Ir migration along the Σ5 (210)[001] symmetric tilt grain boundary in fcc Rh
functional: DFT (r2SCAN)
remark: this method missed its lab check
substitutional iridium energy relative to the most stable iridium state there: 0.00 eV
energy difference between the substitutional Ir–vacancy pair on Rh sites and the most stable state of Ir there: 1.17 eV
relative energy of the Ir interstitial or interstitialcy, referenced to the most stable Ir state there: 1.20 eV